## amorphous SiO<sub>2</sub> film surface with an areal OH density of 4.1/nm², reaction O-[C3H9Si]* + Hf(OiPr)4 → O-Hf(OiPr)3* + [C3H9Si]OiPr (Hf(OiPr)4 = tetraisopropoxohafnium) at a full inhibitor layer of (dimethylamino)trimethylsilane (bound by SiMe3(NMe2) + H* → SiC3H9* + C2H7N; 2.8 per nm²), less one molecule per cell,, 10 Pa gas pressure, 1.45 nm² cell
transition-state theory on HSE06-D3(BJ)//r2SCAN+rVV10 results
remark: not checked against measurements; crowded by its periodic images; from a constrained structure, not a true saddle; one patch of a glass that a learned potential made; the slab has a lower form; the top may be a constrained point on the way into the layer; with estimated vibrations
log10(r<sub>net</sub> / s⁻¹) per site at 150 °C, competing reactions neglected: -2.9
log10(r<sub>net</sub> / s⁻¹) per site at 250 °C, competing reactions neglected: -3.3
log10(r<sub>net</sub> / s⁻¹) per site at 350 °C, competing reactions neglected: -3.6

## the gas-phase reaction Pt(acac)2 → Pt(CH3C(O)CHCO)(acac) + CH3, acac: acetylacetonate
ωB97M(2)//PBE0-D3(BJ) results
remark: not checked against measurements
enthalpy change for the reaction at 298 K: 338.6 kJ/mol

## non-crystalline InGaZnO<sub>4</sub>, H atom (of a hydroxyl; nearest O at 0.965 and 2.32 Å; its O has Zn at 1.97 Å (which has 4 O), Zn at 2.05 Å (5 O)) at interstitial H (charge -1; as a hydroxyl; nearest metals Zn at 2.3 Å, Zn at 2.5 Å, Ga at 2.6 Å, Zn at 2.6 Å and Ga at 2.7 Å)
LAK on r2SCAN geometries results
remark: such values missed their lab check, which had only other elements; a learned potential made the glass; metals trap two of the electrons, and in HSE06 such forms are almost never as stable as charge +1
²H quadrupolar coupling constant (C_Q): 0.301 MHz
EFG asymmetry parameter η: 0.06

## gas-phase reaction Be(NEt2)2 → Be(NEt2) + NEt2
a collision-limit estimate on PBE0-D3(BJ) results
remark: not checked against measurements
upper limit of log10 k∞ (k∞ in s⁻¹) at 200 °C: -25.9
upper limit of log10 k∞ (k∞ in s⁻¹) at 300 °C: -17.9
upper limit of log10 k∞ (k∞ in s⁻¹) at 400 °C: -12.3

## RuCl(a) → Ru(a) + Cl(a) dissociation step on the Ru(0001) facet
optB88-vdW//rev-vdW-DF2 results
remark: this method puts whole depositions too far uphill
ΔE<sub>r</sub> (each adsorbed species calculated separately): -0.07 eV

## the aqueous reaction NH3 + SiF(OH)3 → HF + Si(OH)3(NH2), undissociated molecules at 1 mol/L in pure water, no explicit solvent
r2SCAN-D4/SMD//B3LYP-D4 results
remark: checked against only a few measurements; the continuum hydrates HF too weakly
ΔG of reaction (25 °C): 83.5 kJ/mol

## indium phosphide [F-43m, No. 216], shear displacement of 1/2[1-10] across the (111) slip plane, shuffle-type slip, interplanar direction extended by 3%, energy counted with the work against the fixed normal stress
r²SCAN results
remark: not checked against measurements
unstable stacking-fault energy, also relaxed sideways: 943 mJ/m²
normalised shear displacement at the peak of the γ-line, relaxed laterally and along the normal: 0.5

## gaseous NiO(OH), name: hydroxooxonickel
B2GP-PLYP-D3(BJ)//ωB97X-D3(BJ) results
remark: not checked against measurements
IP_vert: 10.27 eV
electron affinity (vertical): 3.02 eV
electron affinity (adiabatic): 3.07 eV
first VDE of the corresponding monoanion: 3.19 eV

## amorphous Al<sub>2</sub>O<sub>3</sub> with 7.2 F atoms/nm², surface F atom (bonded to Al, and to Al of the adsorbate; 0.6 Å below the adsorbate-free surface's top heavy atom; one of 2 alike) beside reacted AlMe3 (split into C2H6Al (on F) and CH3 (on Al)), coverage = 0.90/nm2
r2SCAN+rVV10 results
remark: one small patch, and a learned potential made the glass; the surface is metastable, as it has a lower form; other products may be lower
bond distance R(F–Al): 1.80 Å
d(F–Al_ads): 1.82 Å

## gaseous AlF(NMe2)2
r2SCAN+rVV10 results
E(dimer) − 2E(monomer), per dimer: -2.74 eV

## the gas-phase dissociative electron attachment e⁻ + ReCl2 → ReCl + Cl⁻
PBE0-D3(BJ)//ωB97X-D3(BJ) results
remark: not checked against measurements; a ground state's spin is unsure
thermochemical onset at 0 K: 1.10 eV

## beta-silicon nitride, (C<sub>Si</sub> + O<sub>N</sub>) complex, charge -2, spin 1/2, on the N site with 3 Si at a mean 1.74 Å, about C1 symmetry, nucleus: Si with 4 N at 1.72 to 1.74 Å, 2.51 Å from the atom with the most spin
r2SCAN on HSE06 geometries results
spin-up minus spin-down electron count in the atom's Voronoi cell: 0.007 electrons

## GaAs(110) with one OH on each top Ga and one H on each top As, with adsorbed NH<sub>3</sub>, molecularly adsorbed at 0.74 per nm²
r2SCAN+rVV10 results
remark: the surface is metastable, as it has a lower form; at best metastable, as a reacted form is lower in r2SCAN+rVV10; a bond of the surface opens
deformation energy of the surface: 1.16 eV
E(adsorbate in adsorbed geometry) − E(relaxed free adsorbate): 0.03 eV
interaction energy of the deformed adsorbate and surface: -1.90 eV
E<sub>c</sub>^nl contribution to E<sub>ads</sub>: -0.12 eV
ZPE change on adsorption: 0.13 eV
highest harmonic wavenumber of the adsorbate: 3565 1/cm

## H-terminated Si(001)-2×1 (except at the reaction site), reaction GeH3Cl(g) → GeH3* + Cl* (dissociative adsorption) at the two atoms of one dimer (bare Si and bare Si), 2.36 nm² surface cell
transition-state theory on HSE06-D3(BJ)//r2SCAN+rVV10 with a ωB97M-V cluster correction results
remark: r2SCAN+rVV10 missed its lab check on barriers
log10 k for the surface reaction of the adsorbed reactant (k in s⁻¹, 1000 °C): 11.6

## CH<sub>3</sub>CH adsorbed on the Co/Si termination of CoSi<sub>2</sub>(110)
rev-vdW-DF2 results
remark: this method missed its lab check
formation energy relative to CH<sub>4</sub>(g) and H<sub>2</sub>(g): 0.97 eV

## gaseous Mg(tBu)2
PBE0-D3(BJ) results
Mg-C bond distance, center to ligand: 2.130 Å
q<sub>IAO</sub> of the central Mg: 1.33 e
q<sub>Bader</sub>(Mg), central atom: 1.50 e

## Al<sub>2</sub>O<sub>3</sub>-covered Al<sub>0.25</sub>Ga<sub>0.75</sub>N(0001), Al atom (bonded to 3 O at 1.78 to 1.88 Å and 1 N at 1.89 Å; 3.5 Å from the defect's centre; 0.9 Å into the amorphous Al2O3 from the interface at the N face (000-1) of Al0.25Ga0.75N) at an O vacancy (charge +2; 2.9 Å into the amorphous Al2O3 from the interface at the N face (000-1) of Al0.25Ga0.75N) in a stack
HSE06 results
remark: one small model of the interface; the glass has partly ordered; includes a wider rearrangement of the stack; atoms move off their sites
ground-state IAO charge of Al: 1.26 e

## La/Al co-doped SrTiO<sub>3</sub> perovskite (1 La replacing Sr and 1 Al replacing Ti per 8 f.u.), single stress-free SQS cell, P1, axes a<sub>pc</sub> ≤ b<sub>pc</sub> ≤ c<sub>pc</sub>
PBEsol on r2SCAN+rVV10 geometries results
remark: not checked against measurements
mean Ti Born charge Z* parallel to a: 6.83 e
mean Born charge of titanium in the b direction: 6.90 e
mean Born effective charge Z*<sub>cc</sub> of Ti: 6.93 e
mean Al Born charge Z* parallel to a: 3.99 e
mean Born charge of aluminum in the b direction: 3.96 e
mean Born effective charge Z*<sub>cc</sub> of Al: 3.95 e

## reaction C6H6* → cyclo[CCHCHCHCHCH]* + H* on Si-terminated tetragonal MoSi2(112) precovered with 16.9 Si per nm², 1.24 nm² surface supercell
r2SCAN+rVV10//rev-vdW-DF2 results
remark: not checked against measurements; the surface itself rearranges; the layer rearranges into a lower form than its reference; the layer has a lower arrangement that the search missed
ΔE<sub>r</sub> (each adsorbed species calculated separately): -0.78 eV

## c-Si (Fd-3m) at a substitutional As doping level of 9.2×10²⁰ cm⁻³ (atomic fraction 1.85%), without spin-orbit coupling, periodic arrangement of neutral dopant atoms, undoped bulk r2SCAN cell dimensions
TASK on r2SCAN geometries results
remark: the same calculation in HSE06 missed its lab check; the Fermi level is uncertain
E<sub>F</sub> − E<sub>V</sub>: 1.275 eV

## gas-phase dissociative electron attachment e⁻ + MoO2Cl2(NHMe2) → MoOCl2(NHMe2)⁻ + O
r2SCAN-D4//ωB97X-D3(BJ) results
remark: not checked against measurements
thermochemical onset at 0 K: 5.12 eV

## germanium-I, Al<sub>Ge</sub>, 1×10²⁰ cm⁻³ of defects in the -1 charge state, neglecting phonon-carrier scattering
r2SCAN + T-matrix and Boltzmann transport results
remark: this method missed its lab check on dopants that give free carriers
average defect scattering rate of 0.5 THz phonons from the force-constant difference alone: 0.0058 ns⁻¹
average defect scattering rate of 1 THz phonons from the force-constant difference alone: 0.10 ns⁻¹
average defect scattering rate of 1.5 THz phonons from the force-constant difference alone: 0.78 ns⁻¹
average defect scattering rate of 2 THz phonons from the force-constant difference alone: 9.4 ns⁻¹
average defect scattering rate of 3 THz phonons from the force-constant difference alone: 12 ns⁻¹
average defect scattering rate of 4 THz phonons from the force-constant difference alone: 2.8 ns⁻¹

## polar o-ZrO<sub>2</sub> with 3.12% of the cations replaced by Ba and 1.56% of the O sites left vacant as compensation, (001) layer strained biaxially by 0%, random alloy modelled by a single Zr<sub>31</sub>BaO<sub>63</sub> SQS, no domain walls, long axis as 1 and polarization direction as 3, fluorite taken as the nonpolar reference
LDA results
remark: not checked against measurements
effective piezoelectric coefficient d<sub>33</sub>,f of a clamped film along the film normal: -5.18 pm/V

## entrance-channel complex of the gas-phase In(CH<sub>3</sub>)<sub>3</sub> + HCOOH → In(HCOO)(CH<sub>3</sub>)<sub>2</sub> + CH<sub>4</sub> protolysis, 2S+1 = 1
ωB97X-D3(BJ) results
entropy relative to the separated reactants at 298 K and 1 bar: -159.9 J/(mol K)
total Hirshfeld charge of the reactant 1 fragment: -0.12 e

## HZO [P-1, No. 2], F<sub>i</sub>, ordered phase of the alloy, optimal growth conditions for incorporation, F chemical potential -2.81 eV relative to its elemental reference
r2SCAN with HSE06 band edges results
remark: a lower state may be missing; not checked against measurements
formation energy in the -1 charge state with the Fermi level at the valence band maximum: 4.03 eV
energy of defect formation with the Fermi level at the gap centre: 1.34 eV

## complexation equilibrium [Co(H<sub>2</sub>O)<sub>6</sub>]²⁺ + Br⁻ ⇌ [CoBr(H<sub>2</sub>O)<sub>5</sub>]⁺ + H<sub>2</sub>O in water
LC-ωPBE-D3(BJ)/SMD//B3LYP-D4 with no outer waters results
remark: the same calculation in ωB97M-V/SMD missed its lab check; the method's mean absolute error on like measurements is 8.8 log units
log10 K<sub>assoc</sub> at T = 25 °C: 6.0

## nickel monosilicide [Pnma, No. 62], unsupported (010) film with a thickness of 1.84 nm, made, thickness: 11 atomic layers, adsorbate: H (ordered, top side only), coverage: 3.5 atoms/nm²
RPBE on rescaled r2SCAN geometries results
remark: this method missed its lab check on elements' work functions
WF (avg. of top and bottom faces): 4.62 eV

## antipolar o-ZrO<sub>2</sub> (100) film (Pbca, freestanding, 6 cation layers thick), 2 adsorbed HF per face per 27 Å² surface unit cell, indices based on a 10.1 × 5.3 × 5.1 Å unit cell
HSE06 on r2SCAN+rVV10 geometries results
remark: not checked against measurements; sensitive to the arrangement of H
absolute value of the vacuum-level discontinuity across the film: 0.00 eV
ionization energy shift with respect to the bare film (referenced to the bulk band edge, average of both faces): 0.36 eV

## aqueous cleavage of the Ge-H bond of GeH(GeH3)2-H (a cluster model of germanium) by water (helped by H3PO4), direct reaction in 1 M etchant without forming an adduct, 3 extra explicit solvent waters
LC-ωPBE-D3(BJ)/SMD//B3LYP-D4 results
remark: this method missed its lab check; ωB97M-V's barriers for Ge and SiGe are far above those from measured etch rates
ΔG‡ at 25 °C (maximum rise in G from the reactants or any prior minimum): 157.9 kJ/mol
log10 of the per-bond transition state theory rate in s⁻¹ at 25 °C in 1 M etchant: -14.9

## clean Ir(111), Br atom (bonded to 3 Ir of the surface) of adsorbed atomic Br, coverage = 0.98/nm2
r2SCAN+rVV10 results
interatomic distance of the Br-Ir bond (adsorbate to substrate): 2.59 Å
height h above the top non-H atom of the adsorbate-free slab: 2.0 Å

## substitutional Al_Ti in the a-SiO<sub>2</sub>-based stack between TiN(001) electrodes, O excess 1.7 nm⁻², in the interfacial atomic layer of the electrode at interface 1, 5 N nearest neighbours, areal density 8.6×10¹³ cm⁻²
LAK results
remark: one site in one model
atoms-in-molecules (AIM) net charge on the aluminum atom: 2.52 e

## an isolated pair of neutral Te and Hg atoms, lowest electronic state found, relative to the separate atoms
scalar-relativistic PBE0 results
remark: not checked against measurements
E<sub>int</sub> at R = 0.4 Å: 8899.9 eV
E<sub>int</sub> at R = 0.45 Å: 6230.9 eV
E<sub>int</sub> at R = 0.5 Å: 4520.2 eV
E<sub>int</sub> at R = 0.6 Å: 2543.5 eV
E<sub>int</sub> at R = 0.7 Å: 1476.7 eV
E<sub>int</sub> at R = 0.8 Å: 889.1 eV